Computed values

monoclinic InGaO₃ (space group Cm), +1% [001] uniaxial strain | rSCAN | calculated lowest direct band-gap energy E_dir 1.890 eV; vs experiment: unstrained InGaO3 (β-Ga2O3 type, C2/m): band gap = 3.3 eV (approximate)